| Compound | Symmetry | Functional | Result |
|---|---|---|---|
| intermetallic UPuFeIr | F-43m | r2SCAN | average Bader volume of U 17.9 Å^3; average Bader volume of Pu 18.2 Å^3; average Bader volume of Fe 12.6 Å^3; average Bader volume of Ir 20.4 Å^3 |
| MgAgSb | I-4c2 | r2SCAN | average Bader volume of Mg 7.1 Å^3; average Bader volume of Ag 22.8 Å^3; average Bader volume of Sb 37.4 Å^3 |
| iron germanide (Fe6Ge5) | C2/m | r2SCAN | average Bader volume of Fe 11.2 Å^3; average Bader volume of Ge 15.5 Å^3 |
| intermetallic YMg2Al5 | I4/mmm | r2SCAN | average Bader volume of Y 15.7 Å^3; average Bader volume of Mg 6.6 Å^3; average Bader volume of Al 24.8 Å^3 |
| gadolinium scandium oxide (Gd3Sc5O12) | Ia-3d | r2SCAN | average Bader volume of Gd 14.5 Å^3; average Bader volume of Sc 9.2 Å^3; average Bader volume of O 14.7 Å^3 |
| Nb2Si2O8(SO4) | Cc | r2SCAN | average Bader volume of Nb 9.0 Å^3; average Bader volume of Si 2.8 Å^3; average Bader volume of S 3.4 Å^3; average Bader volume of O 16.8 Å^3 |
| Hf2Pt3Cu | P4mm | r2SCAN | average Bader volume of Hf 12.2 Å^3; average Bader volume of Pt 20.7 Å^3; average Bader volume of Cu 13.5 Å^3 |
| Ba4Se3Cl | I4/mmm | r²SCAN+rVV10 | average Bader volume of Ba 29.1 Å^3; average Bader volume of Se 42.5 Å^3; average Bader volume of Cl 33.8 Å^3 |
| CrSbSe4 | C2/m | r²SCAN+rVV10 | average Bader volume of Cr 10.6 Å^3; average Bader volume of Sb 18.0 Å^3; average Bader volume of Se 28.7 Å^3 |
| potassium lithium yttrium iodide (KLi2YI6) | R3 | r²SCAN+rVV10 | average Bader volume of K 21.9 Å^3; average Bader volume of Li 4.4 Å^3; average Bader volume of Y 16.1 Å^3; average Bader volume of I 52.9 Å^3 |
| HfPdGa | P-62c | r2SCAN | average Bader volume of Hf 14.0 Å^3; average Bader volume of Pd 20.8 Å^3; average Bader volume of Ga 16.3 Å^3 |
| potassium cadmium tin phosphide (K2Cd3SnP4) | Cm | r²SCAN+rVV10 | average Bader volume of K 21.2 Å^3; average Bader volume of Cd 21.6 Å^3; average Bader volume of Sn 22.9 Å^3; average Bader volume of P 31.2 Å^3 |
| intermetallic Pd2Zn5 | P4/mbm | r2SCAN | average Bader volume of Pd 17.2 Å^3; average Bader volume of Zn 14.0 Å^3 |
| potassium magnesium cobalt chloride (KMgCo2Cl8) | P-1 | r²SCAN+U+rVV10 | average Bader volume of K 23.1 Å^3; average Bader volume of Mg 5.5 Å^3; average Bader volume of Co 12.1 Å^3; average Bader volume of Cl 29.6 Å^3 |
| SrPtIn | P21/m | r2SCAN | average Bader volume of Sr 18.8 Å^3; average Bader volume of Pt 31.5 Å^3; average Bader volume of In 23.2 Å^3 |
| calcium zirconium selenide (CaZrSe3) | Pnma | r²SCAN+rVV10 | average Bader volume of Ca 14.2 Å^3; average Bader volume of Zr 13.4 Å^3; average Bader volume of Se 31.8 Å^3 |
| Rb2Mo3O9(SeO3) | P63 | r2SCAN | average Bader volume of Rb 28.2 Å^3; average Bader volume of Mo 8.9 Å^3; average Bader volume of Se 13.8 Å^3; average Bader volume of O 15.1 Å^3 |
| dysprosium platinum germanide (DyPtGe2) | Immm | r2SCAN | average Bader volume of Dy 16.7 Å^3; average Bader volume of Pt 22.9 Å^3; average Bader volume of Ge 18.6 Å^3 |
| NH4Br | P-43m | r²SCAN+rVV10 | average Bader volume of N 14.8 Å^3; average Bader volume of H 3.0 Å^3; average Bader volume of Br 36.6 Å^3 |
| intermetallic Ba3PdCu | P21/m | r2SCAN | average Bader volume of Ba 36.4 Å^3; average Bader volume of Pd 43.4 Å^3; average Bader volume of Cu 29.7 Å^3 |
| intermetallic CaMgPt2Ga2 | P-3m1 | r2SCAN | average Bader volume of Ca 14.1 Å^3; average Bader volume of Mg 5.5 Å^3; average Bader volume of Pt 29.5 Å^3; average Bader volume of Ga 17.3 Å^3 |
| potassium strontium plutonium oxide (KSr2PuO5) | Immm | r²SCAN+U | average Bader volume of K 21.7 Å^3; average Bader volume of Sr 18.0 Å^3; average Bader volume of Pu 14.4 Å^3; average Bader volume of O 17.3 Å^3 |
| Y2C2Te | C2/c | r2SCAN | average Bader volume of Y 15.3 Å^3; average Bader volume of C 15.2 Å^3; average Bader volume of Te 40.0 Å^3 |
| CrSnSbO6 | P42nm | r²SCAN+U | average Bader volume of Cr 7.8 Å^3; average Bader volume of Sn 9.7 Å^3; average Bader volume of Sb 8.9 Å^3; average Bader volume of O 12.4 Å^3 |
| ScAs3O9 | Cc | r2SCAN | average Bader volume of Sc 8.5 Å^3; average Bader volume of As 8.0 Å^3; average Bader volume of O 17.3 Å^3 |
| intermetallic In2Sn | I4/mmm | r2SCAN | average Bader volume of In 26.1 Å^3; average Bader volume of Sn 28.1 Å^3 |
| lithium chromium fluoride (Li6CrF12) | R-3 | r2SCAN | average Bader volume of Li 3.0 Å^3; average Bader volume of Cr 5.5 Å^3; average Bader volume of F 13.8 Å^3 |
| intermetallic Hf3Ni12Ga | P4/mmm | r2SCAN | average Bader volume of Hf 11.9 Å^3; average Bader volume of Ni 12.4 Å^3; average Bader volume of Ga 11.2 Å^3 |
| intermetallic TiPd9Al2 | P4/mmm | r2SCAN | average Bader volume of Ti 9.5 Å^3; average Bader volume of Pd 16.7 Å^3; average Bader volume of Al 7.5 Å^3 |
| rubidium neodymium copper sulfide (RbNd2CuS4) | Cmcm | r2SCAN | average Bader volume of Rb 26.5 Å^3; average Bader volume of Nd 19.2 Å^3; average Bader volume of Cu 14.1 Å^3; average Bader volume of S 30.9 Å^3 |
| intermetallic Mn4CoPt15 | P4/mmm | r2SCAN | average Bader volume of Mn 9.5 Å^3; average Bader volume of Co 9.8 Å^3; average Bader volume of Pt 16.6 Å^3 |
| calcium yttrium iridium oxide (Ca2YIrO6) | P21/c | r2SCAN | average Bader volume of Ca 11.9 Å^3; average Bader volume of Y 12.0 Å^3; average Bader volume of Ir 11.2 Å^3; average Bader volume of O 13.5 Å^3 |